Computed values

1. BAlSb2 (11-20) (R3m, no. 160), thickness t = 4.0 Å: DFT-r2SCAN electron affinity 4.04 eV
2. L10 NiCu (110) (P4/mmm, no. 123), thickness t = 8.7 Å: DFT-PBEsol work function 4.97 eV
3. rock-salt RbCl (Fm-3m, no. 225): HSEsol theoretical band gap 6.25 eV [measured: band gap 8.2 eV (NaCl type)]
4. ordered Sn0.5Si0.5C (P3m1, no. 156): DFT-PBE static dielectric constant 12.3
5. InGaNAs (R3m), neutral Ga interstitial, under -1% of biaxial strain in the (0001) plane (on the ordered crystal's own axes), 28-atom cell, from the pure elements: DFT-PBE formation energy 2.64 eV
6. ZrNbW2N4 (Pmm2, no. 25), neutral H interstitial defect (H_i), periodic cell with 32 atoms: DFT-PBEsol largest shift of a host atom 0.075 Å
7. ordered Sn0.75Ge0.25O2 (Pmmm, no. 47), neutral vacant Sn site (Va_Sn) (site 3 of 3), periodic cell with 24 atoms: DFT-r2SCAN theoretical widest gap near the Fermi level 1.122 eV, theoretical gap between filled and empty levels 0.000 eV
8. CaSeO4 (I41/a), neutral Ca vacancy, 24-atom cell: DFT-PBEsol net spin moment of the cell 2 μB, largest spin moment on one atom 0.211 μB